DFT results

Calculations on Mg2AgAlSe4 (I-42m, #121) (biaxially strained by +0.8% in the (001) plane) with HSE06 yield a volume of 26 Å³/atom.
With PBEsol, we obtain for Cu4ZrS4 (I-42m, #121) (biaxially strained by -1.6% in the (110) plane) a lowest optical phonon at the zone centre (negative if imaginary) of 50.78 cm⁻¹, a mean electronic relative permittivity of 9.396 and a long-wavelength refractive index (mean over directions) of 3.065.
Calculations on Y2RuNiZn (Imm2, #44) with HSE06 yield a volume of 19 Å³/atom.
With LDA, we obtain for Zn3In2O6 (R3m, #160) (biaxially strained by -1.5% in the (0001) plane) an energy relative to the unstrained cell of 5.568 meV/atom and a mean in-plane stress, positive in tension of -4.828 GPa.